Calculated properties

## AuInRh2 [Fm-3m, No. 225]
r²SCAN results
volume per atom: 16.1 Å³/atom

## Al7Ba2Mg12 [P-3, No. 147]
r²SCAN results
volume per atom: 24.8 Å³/atom

## HfNbFe2 [P4/mmm]
r²SCAN results
volume per atom: 15.0 Å³/atom

## LaY3Cu4 [P4/mmm]
r²SCAN results
volume per atom: 21.6 Å³/atom